DFT results

| crystal | space group | functional | remark | Pugh ratio (K/G) | longitudinal sound velocity [km/s] | transverse acoustic velocity [km/s] | Debye sound velocity v<sub>D</sub> [km/s] | Debye temperature θ<sub>D</sub> [K] | theoretical minimum κ<sub>L</sub> [W/m-K] | experimental value |
|---|---|---|---|---|---|---|---|---|---|---|
| HgP<sub>2</sub> | R3m | r2SCAN+rVV10 | - | 1.94 | 3.01 | 1.66 | 1.85 | 195 | 0.44 | - |
| Y<sub>2</sub>Mg<sub>7</sub> | R-3m | r²SCAN | metallic, and in good metals electrons carry most of the heat | 1.53 | 5.59 | 3.30 | 3.66 | 371 | 0.79 | - |
| Mg<sub>3</sub>Ga<sub>2</sub>S<sub>6</sub> | R3 | r²SCAN | - | 2.06 | 5.13 | 2.79 | 3.11 | 325 | 0.73 | - |
| Hg2Cd | I4/mmm | r²SCAN | metallic, and in good metals electrons carry most of the heat | 4.26 | 2.09 | 0.88 | 1.00 | 103 | 0.26 | - |
| TiPt<sub>12</sub>Ga<sub>3</sub> | P4/mmm | r²SCAN | metallic, and in good metals electrons carry most of the heat | 2.83 | 4.44 | 2.18 | 2.44 | 295 | 0.81 | - |
| Y<sub>2</sub>Ni<sub>4</sub>CuGe<sub>3</sub> | P-4m2 | r²SCAN | metallic, and in good metals electrons carry most of the heat | 3.38 | 5.04 | 2.32 | 2.61 | 312 | 0.87 | - |
| Y<sub>4</sub>ScS<sub>7</sub> | Cm | r²SCAN | metallic, and in good metals electrons carry most of the heat | 1.96 | 5.99 | 3.30 | 3.68 | 390 | 0.89 | - |
| CuNbTe<sub>2</sub> | P2<sub>1</sub>/m | r²SCAN | metallic, and in good metals electrons carry most of the heat | 1.74 | 4.05 | 2.31 | 2.57 | 270 | 0.60 | - |
| CrSbSe<sub>3</sub> | P2<sub>1</sub>/m | r2SCAN+rVV10 | - | 1.91 | 3.28 | 1.82 | 2.03 | 209 | 0.46 | - |
| MoCo2Pt | I-4m2 | r²SCAN | metallic, and in good metals electrons carry most of the heat | 2.13 | 5.41 | 2.90 | 3.24 | 410 | 1.1 | - |
| Y<sub>5</sub>BS<sub>4</sub> | I4/m | r²SCAN | metallic, and in good metals electrons carry most of the heat | 1.44 | 6.20 | 3.72 | 4.11 | 444 | 1.0 | - |
| Sc<sub>2</sub>Pt<sub>2</sub>InGa<sub>3</sub> | Cm | r²SCAN | metallic, and in good metals electrons carry most of the heat | 2.36 | 4.52 | 2.35 | 2.63 | 300 | 0.75 | - |
| C4H4N4O2Zn | P21/c | r2SCAN+rVV10 | - | 1.85 | 3.74 | 2.10 | 2.33 | 325 | 0.96 | - |
| CaMnGe<sub>2</sub>O<sub>7</sub> | C2 | r2SCAN+U | - | 2.08 | 6.85 | 3.71 | 4.14 | 541 | 1.5 | - |
| Sm3GaC | Pm-3m | r²SCAN | metallic, and in good metals electrons carry most of the heat | 1.31 | 4.55 | 2.80 | 3.09 | 316 | 0.67 | - |
| BaAl<sub>2</sub>(P<sub>2</sub>O<sub>7</sub>)<sub>2</sub> | P-1 | r²SCAN | - | 1.18 | 6.66 | 4.20 | 4.62 | 590 | 1.5 | - |
| Cu<sub>3</sub>VSeS<sub>3</sub> | R3m | r²SCAN | - | 1.67 | 4.33 | 2.50 | 2.77 | 304 | 0.71 | - |
| Pd<sub>3</sub>Ge | Pnma | r²SCAN | metallic, and in good metals electrons carry most of the heat | 3.92 | 4.36 | 1.90 | 2.15 | 259 | 0.74 | - |
| Ca2Ag3RuO6 | C2/m | r²SCAN | - | 3.46 | 5.05 | 2.31 | 2.60 | 314 | 0.89 | - |
| HgTe | P3221 | r2SCAN+rVV10 | - | 1.91 | 2.27 | 1.26 | 1.40 | 133 | 0.27 | HgTe (F-43m): longitudinal speed of sound = 2.76 km/s (298 K); HgTe (sphalerite, F-43m): Debye temperature = 141 K |
| Ag<sub>2</sub>Pd(NO<sub>2</sub>)<sub>4</sub> | P2<sub>1</sub>/c | r²SCAN | - | 3.60 | 2.79 | 1.26 | 1.42 | 178 | 0.53 | - |
| YPt<sub>2</sub>Ge | Cmcm | r²SCAN | metallic, and in good metals electrons carry most of the heat | 2.58 | 4.33 | 2.19 | 2.45 | 278 | 0.70 | - |
| Y2RhB10 | Pbam | r²SCAN | metallic, and in good metals electrons carry most of the heat | 1.71 | 8.45 | 4.84 | 5.38 | 738 | 2.1 | - |
| YAg<sub>2</sub>Ga | P6<sub>3</sub>/mmc | r²SCAN | metallic, and in good metals electrons carry most of the heat | 2.91 | 4.10 | 1.99 | 2.23 | 244 | 0.60 | - |